First-principles data

crystal; symmetry; system; theory; remark; result
WZ indium phosphide; -; +1% [0001] uniaxial strain; GFN1-xTB (tight binding); -; "strain energy 0.827 meV per atom; longitudinal stress in uniaxial tension (+) or compression (−) 1.002 GPa"
Ni4AgCuSn2; R-3m; +2.25% [0001] uniaxial strain; PET-OMat-S (machine-learned potential); -; "strain energy 3.525 meV per atom; longitudinal stress in uniaxial tension (+) or compression (−) 3.390 GPa"
GaAlO3; R32; (10-10) in-plane biaxial strain of -3.6%; WC; doubtful: it includes the strain energy of another functional's geometry; strain energy 14.51 meV per atom
CdMn4S5; R-3m; (0001) in-plane biaxial strain of -0.75%; MACE-MPA-0 (machine-learned potential); -; "strain energy 0.517 meV per atom; average of the two in-plane principal stresses (tension taken as positive) -0.622 GPa"
ordered BaS0.5Te0.5; R-3m; +1.5% biaxial (0001) strain at constant perpendicular cell length; DFT-r2SCAN; -; "strain energy 3.936 meV per atom; average of the two in-plane principal stresses (tension taken as positive) 1.176 GPa"
Fe2Co3PtNi6; Pm; +2% biaxial (010) strain at constant perpendicular cell length; EAM (force field); -; "strain energy 9.810 meV per atom; average of the two in-plane principal stresses (tension taken as positive) 6.634 GPa"
Pb5SeTe4; R-3m; -1.5% uniaxial strain along [11-20]; DFT-PBEsol; -; "strain energy 1.155 meV per atom; longitudinal stress in uniaxial tension (+) or compression (−) -0.753 GPa"
germanium diselenide; -; ultrathin sheet, in-plane ε_xx = ε_yy = +1.6%; DFT-r2SCAN; -; "strain energy 5.913 meV per atom; mean in-plane stress (σ_xx + σ_yy)/2 (negative in compression) 1.583 N/m"
Co2Ag3Cu11; P3m1; -2.4% strain along the [0001] axis, no transverse cell relaxation; EAM (force field); -; "strain energy 5.560 meV per atom; longitudinal stress in uniaxial tension (+) or compression (−) -5.840 GPa"
Li4NbO4; I4/m; +1.5% [100] uniaxial strain; PET-MAD-S 1.6 (machine-learned potential); -; "strain energy 0.521 meV per atom; longitudinal stress in uniaxial tension (+) or compression (−) 1.150 GPa"
Ta2Mo2Co11Ni; Amm2; -2.25% biaxial strain in the (001) plane; DFT-PBEsol; doubtful; strain energy 19.70 meV per atom
silicon carbide; I-4m2; (001) in-plane biaxial strain of -1%; DFT-PBEsol; doubtful; strain energy 2.072 meV per atom